DFT results

wurtzite AlN in P63mc, C on Al's site, charge +1 / DFT-r2SCAN (remark: such values missed their lab check, which had only other elements) / initial-state Al 2p binding-energy shift from the perfect crystal (mean over 6 atoms 3.0 Å from the defect's centre) 0.62 eV / initial-state Al 2p binding-energy shift from the perfect crystal (mean over 6 atoms 3.1 Å from the defect's centre) 0.69 eV